According to LAK, fluorite-type silicon(IV) oxide (Fm-3m) (remark: doubtful: it includes the strain energy of another functional's geometry) has a relative energy E$_{rel}$ (reference: Cc structure) of 1461 meV/atom.

At the LAK level, Sr$_{2}$ZrTiO$_{6}$ (Fm-3m) shows a directionally averaged hole effective mass (harmonic mean) of 1.264 mₑ.

At the DFT (LDA) level, AlBAs2 (R3m) (-1.5% uniaxial strain along [0001]) (remark: without LO-TO splitting) shows an ω$_{max}$(Γ) of 654 cm-1.

According to DFT-PBEsol, TiFe$_{6}$Si$_{6}$ (P6/mmm) has a total magnetic moment per atom of 0.6 μB per atom.

At the DFT-PBEsol level, Zr4NbO10 (Immm) shows an average DOS within approximately ±0.4 eV of the Fermi level of 0.317 states/eV per atom.

According to DFT (r2SCAN), Fe$_{2}$PtPd (Cmmm) (under 2 GPa pressure) has a total magnetic moment per atom of 1.7 μB per atom.

At the DFT-PBE level, NbMoS3 (P21/m) (+2.25% shear strain between [001] and [010]) shows an average DOS within approximately ±0.2 eV of the Fermi level of 0.362 states/eV per atom, an E$_{strain}$ of 1.583 meV/atom and a σ$_{shear}$ of 1.303 GPa.

According to PBE+U, Co$_{2}$SiO$_{5}$ (Cmc2$_{1}$) has a unit cell dimension a of 13.78 Å, a length of lattice vector b of 5.141 Å and a c of 5.173 Å.

According to PET-OMAD-S (machine-learned potential), CdMg$_{4}$Se$_{5}$ (I-4m2) has an average volume per atom of 27 Å³ per atom.

At the PBE+D3(BJ) level, wurtzite gallium monoarsenide (P6$_{3}$mc) (under biaxial strain of +1.2% in the (0001) plane) shows a theoretical direct gap E$_{g}$,dir of 0.301 eV. Measurements on unstrained GaAs (cubic, F-43m) find a band gap of 1.35 eV.

According to PBE+U, PdBi$_{2}$MnO$_{6}$ (C2/c) has a total magnetic moment per atom of 0.0 μB per atom.

At the DFT (r2SCAN) level, Sc4O3S3 (P2/m) (at 4 GPa) shows an average volume per atom of 15 Å³ per atom.

According to PW91, HfZrCoP (P2$_{1}$/m) has an average volume per atom of 17 Å³ per atom.

At the DFT-PBEsol level, delafossite CuAlO2 (R-3m) (+1.6% biaxial strain in the (0001) plane) shows a theoretical direct gap E$_{g}$,dir of 2.619 eV.

According to MACE-MPA-0 (machine-learned potential), Ba$_{3}$Ti$_{2}$ZrO$_{9}$ (Cmmm) has an average volume per atom of 14 Å³ per atom.

At the PBE+U level, LiMgFeF6 (P-31c) shows a highest spin moment of any atom of 4.430 μB.